Calculated properties

Crystal	System	Theory	Remark	Isotropic ⁶⁹Ga hyperfine coupling [MHz]	Principal ⁶⁹Ga hyperfine value (smallest in size) [MHz]	Principal ⁶⁹Ga hyperfine value (middle in size) [MHz]	Principal ⁶⁹Ga hyperfine value (largest in size) [MHz]
a-InGaZnO4 (low density, 5.53 g/cc)	Ga atom (neighbours O at 1.83, 1.84 and 1.86 Å; H at 1.66 Å; nearest metal In at 3.02 Å; 1.66 Å from the defect) at an O vacancy holding one H (charge 0; as H on metal; the missing O was bonded to 2 In, 1 Ga and 1 Zn; nearest metals Ga at 1.8 Å, In at 2.0 Å, In at 2.5 Å, Zn at 2.6 Å and In at 3.2 Å)	DFT (r2SCAN)	not checked against measurements; a learned potential made the glass; this method's Ga and In couplings were 30 to 70% too small in two measured radicals; the isotropic part lacks core polarization; this form is never the stable one in HSE06	201	187	188	228